Simulation summary

r2SCAN gives the He<sub>i</sub> defect in Cr<sub>5</sub>N<sub>6</sub> (P6<sub>3</sub>/mcm, no. 193) an E<sub>bind</sub> (single He interstitial) of -1.31 eV, a partial atomic volume of a single added He atom of 2.8 Å3 and a net cell magnetic moment change ΔM for one added He atom of 0.00 μB.
r²SCAN+rVV10 gives ULu<sub>6</sub>O<sub>12</sub> (R-3, no. 148) a formation energy from the elements of -3.9 eV/atom.
r2SCAN predicts that Al<sub>5</sub>Co<sub>6</sub>Mn (Cmmm, no. 65) has a net magnetic moment μ of 0.0 Bohr magnetons per atom.
RPBE predicts that a (100)-oriented surface of Th<sub>3</sub>SmN<sub>4</sub> (Pm-3m, no. 221) (slab: large) has an E<sub>ad</sub> of H using RPBE of -0.39 eV, an E<sub>ad</sub> of S using RPBE of -2.19 eV and a RPBE adsorption energy difference E<sub>ads</sub>(H) − E<sub>ads</sub>(S) of 1.80 eV.